Al2GaN3, (010)-cut slab, slab thickness ca. 14 Å, Miller indices {110} in the underlying cubic lattice, In substitution at the outermost Al positions by PBEsol -> calculated smallest direct gap 1.473 eV
(100)-oriented As2BaCdSr surface [Cmc21], 6.7 Å thin film by TM -> calculated smallest direct gap 0.519 eV
(101)-oriented rutile tin dioxide surface, 10.7 Å thin film by HSE06 -> calculated smallest direct gap 2.272 eV; vs measured: SnO2 (P42/mnm): band gap 3.6 eV (n-type)
(010)-oriented CaCd2Cs2S4 surface [C2/m], 6.3 Å thin film by HSE06 (remark: doubtful: the cell's symmetry or starting geometry may have kept it from a lower structure) -> calculated smallest direct gap 1.914 eV
(110)-oriented AgAsO3 surface [C2/m], 8.2 Å thin film by LDA -> calculated smallest direct gap 1.134 eV
(311)-oriented α-lithium oxide surface, 9.7 Å thin film by HSE06 -> calculated smallest direct gap 4.098 eV
scheelite SrWO4 [I41/a], (101) surface, 4.9 Å film by HISS -> calculated smallest direct gap 7.168 eV
calcium nitride (Ca3N2) [P-3m1], (11-20) slab, 11.5 Å thin film by HSE06 -> calculated smallest direct gap 1.443 eV; vs measured: bulk Ca3N2 (α, anti-bixbyite, Ia-3): band gap 1.55 eV
(100)-oriented HgC4N2H4Br2 surface [C2/m], 11.9 Å thin film by HSE06 (remark: doubtful: this method may have relaxed the cell to another structure than the given one) -> calculated smallest direct gap 4.090 eV
LaO2 [C2/m] by r2SCAN -> calculated smallest direct gap 4.207 eV
lead sulfide (PbS) [P63/mmc] by HSE06 -> calculated smallest direct gap 0.339 eV; vs measured: PbS (rocksalt, Fm-3m): smallest direct gap 0.41 eV (300 K)
Cl6KLiPd [P312] by optB88-vdW -> calculated smallest direct gap 1.555 eV
N3TaZn2 [Cmc21] by HSE06 -> calculated smallest direct gap 3.675 eV
(11-20)-oriented CdMgS2 surface [R3m], 6.1 Å thin film by r2SCAN -> calculated smallest direct gap 2.809 eV
lanthanum tantalate (LaTaO4) [I41/a] by vdW-DF-C09 -> calculated smallest direct gap 4.690 eV
(11-20)-oriented BeCdSSe surface [P3m1], 9.5 Å thin film by r²SCAN+rVV10 -> calculated smallest direct gap 2.177 eV
P2S3 [Pmn21] by HSE12s -> calculated smallest direct gap 3.464 eV
K5H4F [Immm] by HISS -> calculated smallest direct gap 5.291 eV, directionally averaged hole effective mass (harmonic mean) 1.807 m_e
(100)-oriented Cd3Hg2Te5 surface [Imm2], 6.9 Å thin film by PBEsol+D3 -> calculated smallest direct gap 1.366 eV
(010)-oriented Ba3Cu2O5 surface [Immm], 6.1 Å thin film by PBEsol -> calculated smallest direct gap 0.351 eV
LiGaSi [F-43m], (110) surface, 22.6 Å film by HSE06 (remark: doubtful: the gap is so narrow that the bands may be crossed or inverted) -> calculated smallest direct gap 0.397 eV
(001)-oriented orthorhombic perovskite GaO3Y surface, 10.5 Å thin film by HSE06 -> calculated smallest direct gap 4.366 eV
(11-20)-oriented AuBa2P surface [R-3m], 9.3 Å thin film by HSEsol+SOC -> calculated smallest direct gap 1.026 eV
tin disulfide (SnS2) [I-42d], (110) slab, 8.1 Å thin film by MS0 -> calculated smallest direct gap 2.080 eV; vs measured: bulk SnS2 (CdI2 type, P-3m1): smallest direct gap 2.88 eV (single crystal, forbidden direct transitions, optical absorption)